DFT results

- MgCd2S3 (P63mc, #186), indium at the cadmium position (site 2 of 2), 1 in 12: r2SCAN (remark: doubtful: the moment doesn't fit the electron count, so bands are partly filled on this k-mesh) M_tot per cell 0.778 μB, largest on-site spin moment 0.206 μB
- GeSi2N4 (Pm, #6), neutral nitrogen monovacancy (site 2 of 8), 28-atom cell: PBEsol M_tot per cell 0.998 μB, largest on-site spin moment 0.375 μB
- CaSnF6 (R-3, #148), indium at the tin position, 1 in 4: revPBE M_tot per cell 1 μB, largest on-site spin moment 0.145 μB
- ordered In0.2Ga0.4Al0.4As (R3m, #160), tin at the gallium position (site 1 of 2), 25% Sn: PBE (remark: doubtful) M_tot per cell 0.361 μB, largest on-site spin moment 0.093 μB
- GeSe2, indium at the germanium position in a sheet, 1 in 12: LDA (remark: doubtful) M_tot per cell 0.026 μB, largest on-site spin moment 0.002 μB
- ScInGa2O6 (R3, #146), mercury at the indium position, 1 in 4: vdW-DF2 M_tot per cell 1 μB, largest on-site spin moment 0.133 μB
- perovskite CaMnO3 (Pnma, #62), nitrogen at the oxygen position (5-fold site), 8.33% N: r2SCAN (remark: not the ground state) M_tot per cell 11 μB, largest on-site spin moment 2.810 μB
- ordered In0.6Al0.4As (R3m, #160), mercury at the indium position (site 2 of 3), 1 in 12: r2SCAN+rVV10 (remark: doubtful: the moment doesn't fit the electron count, so bands are partly filled on this k-mesh) M_tot per cell 0.556 μB, largest on-site spin moment 0.071 μB
- tetragonal SrTiO3 (I4/mcm), Br substituting for O (4-fold site), 16.7% Br: LDA+U M_tot per cell 1 μB, largest on-site spin moment 0.475 μB
- Cd3ZnTe4 (P-43m), Ga substituting for Zn, 1 in 4: HSE06 M_tot per cell 0.999 μB, largest on-site spin moment 0.122 μB
- ZrSnS4 (P-3m1, #164), vanadium at the zirconium position, 1 in 4: r2SCAN M_tot per cell 1 μB, largest on-site spin moment 1.118 μB
- lithium niobite (LiNbO2), neutral niobium monovacancy, 32-atom cell: r2SCAN (remark: doubtful: the moment doesn't fit the electron count, so bands are partly filled on this k-mesh) M_tot per cell 1.122 μB, largest on-site spin moment 0.243 μB
- ordered In0.5Al0.5N (P3m1, #156), neutral indium monovacancy, 36-atom cell: LDA M_tot per cell 3 μB, largest on-site spin moment 0.754 μB
- tetragonal LiH2N, neutral lithium monovacancy (4-fold site), 32-atom cell: WC M_tot per cell 1 μB, largest on-site spin moment 0.074 μB
- thortveitite-type In2Ge2O7 (C2/m, #12), nitrogen at the oxygen position (site 2 of 3), 7.14% N: PBE M_tot per cell 1 μB
- ordered CdS0.25Se0.75 (Cm, #8), bismuth at the selenium position (site 1 of 3), 1 in 12: PBE (remark: doubtful: the moment doesn't fit the electron count, so bands are partly filled on this k-mesh) M_tot per cell 0.590 μB, largest on-site spin moment 0.171 μB
- Y2Sc2InN5 (R3m, #160), silicon at the nitrogen position (site 3 of 5), 1 in 15: r2SCAN M_tot per cell 1 μB, largest on-site spin moment 0.253 μB
- AlBNP (P-6m2, #187), titanium at the aluminum position, under +1.5% of biaxial strain in the (0001) plane (on the ordered crystal's own axes), 12.5% Ti: LDA (remark: doubtful) M_tot per cell 0.259 μB, largest on-site spin moment 0.014 μB
- Ge2SiN4 (Cc, #9), neutral silicon monovacancy, 28-atom cell: PBEsol M_tot per cell 4 μB, largest on-site spin moment 0.481 μB
- ordered Hf0.5Ti0.5VO4 (Cm, #8), neutral vanadium monovacancy (5-fold site), 36-atom cell: PBEsol M_tot per cell 1 μB, largest on-site spin moment 0.454 μB
- Pb2ZrTiO6 (Pmm2), P substituting for O (next to 2 Zr), 16.7% P: PBEsol+U (remark: doubtful) M_tot per cell 0.053 μB, largest on-site spin moment 0.021 μB
- B20 FeSi, neutral silicon-on-iron antisite, 32-atom cell: LAK (remark: doubtful: the moment doesn't fit the electron count, so bands are partly filled on this k-mesh) M_tot per cell 10.6 μB, largest on-site spin moment 1.579 μB
- FeTaO4 (P21/c, #14), neutral tantalum monovacancy, 36-atom cell: PBE (remark: doubtful) M_tot per cell 0.334 μB, largest on-site spin moment 3.168 μB
- CdZn5S3Te3 (P3m1, #156), phosphorus at the tellurium position (next to 1 Cd and 3 Zn), 1 in 9: LDA (remark: doubtful) M_tot per cell 0.175 μB, largest on-site spin moment 0.024 μB